DFT results

With HSE06 on r²SCAN+rVV10 geometries, we obtain for t-ZrO2:Yb (P42/nmc) with 18.8% Yb on the cation sublattice and 4.69% charge-compensating V_O on the O sublattice (zero stress, one Zr26Yb6O61 special quasirandom structure (SQS)) (remark: not checked against measurements; nearer to cubic than to tetragonal; 4f levels left out) a calculated energy band gap (counting any defect levels) of 5.40 eV.
With DFT-HSE06, we obtain for yttrium-doped wurtzite GaN (8.33% of cation sites) (zero stress, one Ga44Y4N48 special quasirandom structure (SQS)) (remark: this method missed its lab check) a calculated energy band gap (counting any defect levels) of 3.17 eV.
With r²SCAN+rVV10, we obtain for layered hexagonal (held flat) GaN with Sc on 50% of the cation sites (clamped to the wurtzite phase's (0001) plane at +2% biaxial strain, one quasi-random Ga24Sc24N48 cell) (remark: the same calculation in HSE06 missed its lab check) a calculated energy band gap (counting any defect levels) of 1.72 eV.
Calculations on a rutile TiO2/SiO2 (001) superlattice (period: 7 + 1 cation planes, stress: zero, space group: C2/m) with DD-PBE0 on r²SCAN+rVV10 geometries (remark: not checked against measurements) yield a calculated energy band gap of 3.05 eV.
Calculations on the 180° DW on (010) in o-Hf0.5Zr0.5O2 (Pca21) (with the tetragonal pattern kept and the polar layers in register, cations ordered in planes that alternate along c, at +1% biaxial strain across the polar axis) with HSE06 on r²SCAN+rVV10 geometries (remark: not checked against measurements) yield a calculated energy band gap (of a single domain, on the supercell's k-mesh) of 5.61 eV, a calculated energy band gap (with the walls, on the supercell's k-mesh) of 5.50 eV, a ΔEv (relative to single domain) of 0.12 eV and a CBM relative to the single-domain CBM of 0.02 eV.
With HSE06 on r²SCAN+rVV10 geometries, we obtain for non-polar orthorhombic (Pbcn) Hf0.5Zr0.5O2 with Te on 6.25% of the cation sites (stress-free, one quasi-random Hf15Zr15Te2O64 cell) (remark: not checked against measurements) a calculated energy band gap (counting any defect levels) of 4.35 eV.
With HSE06 on r²SCAN+rVV10 geometries, we obtain for scandium-doped wurtzite AlN (25% of cation sites) (film orientation (0001), +2% biaxial strain, Al36Sc12N48 simulation cell, one quasi-random structure) (remark: this method missed its lab check) a calculated energy band gap (counting any defect levels) of 4.36 eV.
Calculations on anatase TiO2 ((112) film at +3% biaxial strain, space group C2/c) with G0W0@PBEsol on r²SCAN+rVV10 geometries (remark: not checked against measurements) yield a calculated energy band gap of 3.82 eV.
With HSE06 on r²SCAN+rVV10 geometries, we obtain for the polar o-phase of HfO2 (Pca2₁) (+1% biaxially strained (001) film, homogeneous polarization reversal along the T-phase path) a calculated energy band gap (at the transition state) of 6.43 eV.
With HSE06 on r²SCAN+rVV10 geometries, we obtain for ZnO:Na,Sc (4.17 and 4.17 cat%, respectively), layered hexagonal structure with the layers fixed flat (zero stress, one Zn44Na2Sc2O48 special quasirandom structure (SQS)) (remark: this method missed its lab check) a calculated energy band gap (counting any defect levels) of 2.72 eV.
With HSE06 on r²SCAN+rVV10 geometries, we obtain for wurtzite GaN with Gd on 8.33% of the cation sites ((0001) film at 0% biaxial strain, one quasi-random Ga44Gd4N48 cell, lowest unconstrained path found for polarization reversal in 48 formula units) (remark: 4f levels left out) a calculated energy band gap (at the transition state) of 2.94 eV.
With DD-PBE0 on r²SCAN+rVV10 geometries, we obtain for Al-doped rutile TiO2 with 2 Al replacing Ti and 1 O vacancy per 8 formula units (lowest-energy arrangement considered, -1% biaxial epitaxial strain, (101) film, SG P1) (remark: not checked against measurements) a calculated energy band gap of 3.80 eV.
With DFT-HSE06, we obtain for Ti-doped tetragonal Hf0.5Zr0.5O2 (P42/nmc) with 6.25% of the cation sites substituted (zero stress, one Hf15Zr15Ti2O64 special quasirandom structure (SQS)) (remark: not checked against measurements; the tetragonal cell is distorted, and is tetragonal only on average) a calculated energy band gap (counting any defect levels) of 5.24 eV.
Calculations on a 5-layer stack of BN in Ab Bc Ca Bc Ab stacking (site order: bottom to top, uppercase = anion) with rev-vdW-DF2 (remark: not checked against measurements) yield a calculated energy band gap of 4.11 eV.
Calculations on Ruddlesden-Popper Sr3Ti2O7 ((001) film at -1% biaxial strain, space group I4/mmm) with DFT (LDA) (remark: not checked against measurements; its symmetry isn't settled) yield a calculated energy band gap of 1.98 eV.
Calculations on ZrO2 in the antipolar Pbca structure with a cation-site Ge doping level of 6.25% (Zr30Ge2O64 SQS supercell, one configuration, matched to the polar phase's (111) plane at -1% biaxial strain, own lowest-energy orientation) with HSE06 on r²SCAN+rVV10 geometries (remark: not checked against measurements) yield a calculated energy band gap (counting any defect levels) of 4.99 eV.
Calculations on rs-GaN with 4.17 cation% Gd (zero stress, one Ga46Gd2N48 special quasirandom structure (SQS)) with DFT (LDA) (remark: the same calculation in HSE06 missed its lab check; 4f levels left out) yield a calculated energy band gap (counting any defect levels) of 0.45 eV.
With HSE06 on r²SCAN+rVV10 geometries, we obtain for Hf0.5Zr0.5O2 in the antipolar Pbca structure with a cation-site Ce doping level of 6.25% (Hf15Zr15Ce2O64 SQS supercell, one configuration, matched to the polar phase's (001) plane at +1% biaxial strain, own lowest-energy orientation) (remark: not checked against measurements) a calculated energy band gap (counting any defect levels) of 4.09 eV.
With HSE06 on r²SCAN+rVV10 geometries, we obtain for wurtzite GaN, 180° domain wall, (10-10) wall plane (zigzag 180° wall with IDB* atomic structure, -2% biaxial strain ⊥ Ps) (remark: not checked against measurements; small changes of the gap are unreliable) a calculated energy band gap (of a single domain, on the supercell's k-mesh) of 3.31 eV, a calculated energy band gap (with the walls, on the supercell's k-mesh) of 3.39 eV, a ΔEv (relative to single domain) of -0.03 eV and a CBM relative to the single-domain CBM of 0.05 eV.
Calculations on calcium-doped HfO2, monoclinic P21/c polymorph, 3.12% cation-site substitution, 1.56% of O sites vacant as compensation (Hf31CaO63 SQS supercell, one configuration, matched to the polar phase's (111) plane at -2% biaxial strain, own lowest-energy orientation) with r²SCAN+rVV10 (remark: not checked against measurements; the monoclinic phase is strongly distorted) yield a calculated energy band gap (counting any defect levels) of 4.32 eV.
With HSE06 on r²SCAN+rVV10 geometries, we obtain for lutetium-doped wurtzite GaN (8.33% of cation sites) (biaxially strained (-2%) (0001) film, single Ga44Lu4N48 SQS, coherent polarization reversal through the layered hexagonal phase) a calculated energy band gap (at the transition state) of 2.99 eV.
With HSE06 on r²SCAN+rVV10 geometries, we obtain for polar orthorhombic (Pca21) ZrO2 with Y on 6.25% of the cation sites and compensating vacancies on 1.56% of the O sites (film orientation (111), -3% biaxial strain, Zr30Y2O63 simulation cell, one quasi-random structure) (remark: not checked against measurements) a calculated energy band gap (counting any defect levels) of 4.79 eV.
With DD-PBE0 on r²SCAN+rVV10 geometries, we obtain for a rutile TiO2/ZrO2 (110) superlattice (alternating 1 and 1 cation planes, zero stress, space group Pc) (remark: not checked against measurements) a calculated energy band gap of 3.95 eV.
Calculations on a 4-layer stack of GaSe in AbbA BccB CaaC AbbA stacking (sites lettered from the bottom, anions in capitals) with rev-vdW-DF2 with spin-orbit coupling (remark: not checked against measurements) yield a calculated energy band gap of 1.00 eV.